Simulation summary

Task: estimate the r2SCAN result for tetragonal MoFe3Pt4 (space group P4/mmm).
Answer: bulk elastic modulus 225 GPa

Task: estimate the r2SCAN result for tetragonal WTc2Si (space group P4/mmm).
Answer: bulk elastic modulus 297 GPa

Q: What does r2SCAN+U give for Ba3HgMn2(SO4)6 (space group P312)?
A: The bulk elastic modulus is 33 GPa.

Task: estimate the r2SCAN result for monoclinic Sc2Zr2GeS8 (space group C2/m).
Answer: bulk elastic modulus 43 GPa

Task: estimate the r2SCAN result for monoclinic Mn4FeGa (space group C2/m).
Answer: bulk elastic modulus 99 GPa

Q: What does r2SCAN+rVV10 give for monoclinic Li2Mg5In2O9 (space group Cm)?
A: The bulk elastic modulus is 152 GPa.

Q: What does r2SCAN give for NdCuO3 (space group R-3c)?
A: The bulk elastic modulus is 185 GPa.

Task: estimate the r2SCAN result for Ba3Ge2Se2 (space group P2/c).
Answer: bulk elastic modulus 30 GPa

Q: What does LDA give for HoErOsB6 (space group Pbam)?
A: The bulk elastic modulus is 242 GPa.

Q: What does r2SCAN give for orthorhombic Ca2PdAu (space group Amm2)?
A: The bulk elastic modulus is 54 GPa.

Q: What does r2SCAN give for trigonal Ta2CSe (space group P-3m1)?
A: The bulk elastic modulus is 70 GPa.

Task: estimate the r2SCAN+D4 result for monoclinic BiCd2Br2 (space group P2_1/c).
Answer: bulk elastic modulus 23 GPa

Task: estimate the r2SCAN+rVV10 result for triclinic Li2Sn3O7 (space group P-1).
Answer: bulk elastic modulus 75 GPa

Task: estimate the r2SCAN result for cubic Mg4Rh6CuAs6 (space group Im-3m).
Answer: bulk elastic modulus 124 GPa

Task: estimate the r2SCAN+U result for tetragonal Mg32CrV7O40 (space group P4/m).
Answer: bulk elastic modulus 170 GPa

Q: What does r2SCAN give for trigonal Co2Ir (space group P-3m1)?
A: The bulk elastic modulus is 261 GPa.

Q: What does r2SCAN give for tetragonal Pt4Zn3Al (space group P4/mmm)?
A: The bulk elastic modulus is 197 GPa.

Task: estimate the r2SCAN result for tetragonal Hf3Ti2TaPd8 (space group P4/mmm).
Answer: bulk elastic modulus 169 GPa

Task: estimate the r2SCAN result for orthorhombic GdAsO3 (space group Pnma).
Answer: bulk elastic modulus 107 GPa

Q: What does r2SCAN give for tetragonal Ti2InSn (space group I4/mmm)?
A: The bulk elastic modulus is 92 GPa.

Task: estimate the PBEsol result for monoclinic Ti2Ir3Zn (space group C2/m).
Answer: bulk elastic modulus 249 GPa

Q: What does r2SCAN+rVV10 give for monoclinic Ba5(BO3)3Br (space group P2_1)?
A: The bulk elastic modulus is 61 GPa.

Q: What does r2SCAN give for cubic Ir8ZnAl7 (space group Pm-3m)?
A: The bulk elastic modulus is 252 GPa.

Q: What does r2SCAN give for NaLiRh5Au5In20 (space group Cm)?
A: The bulk elastic modulus is 87 GPa.

Q: What does r2SCAN give for rhombohedral Ga2Al2Ge4TeSe3 (space group R3m)?
A: The bulk elastic modulus is 26 GPa.

Q: What does r2SCAN+rVV10 give for rhombohedral LiRhCdSn (space group R-3m)?
A: The bulk elastic modulus is 105 GPa.

Task: estimate the r2SCAN+rVV10 result for tetragonal RbNa2Y3Hg6 (space group P4/nmm).
Answer: bulk elastic modulus 44 GPa

Task: estimate the r2SCAN result for rhombohedral NiCo3Sn6Te6 (space group R-3).
Answer: bulk elastic modulus 73 GPa

Q: What does r2SCAN+U give for CaYNiTaO6 (space group Pc)?
A: The bulk elastic modulus is 172 GPa.

Task: estimate the r2SCAN result for monoclinic Hf8HgZn2C6Bi (space group P2_1/m).
Answer: bulk elastic modulus 146 GPa

Q: What does r2SCAN give for orthorhombic Mg2Zr5N8 (space group F222)?
A: The bulk elastic modulus is 195 GPa.

Q: What does r2SCAN+rVV10 give for trigonal Ba2CaTe3 (space group P-3m1)?
A: The bulk elastic modulus is 35 GPa.